When L21 AuCuZn2 is calculated with PET-MAD-S 1.6 (machine-learned potential), the ΔH_f is -0.17 eV atom⁻¹.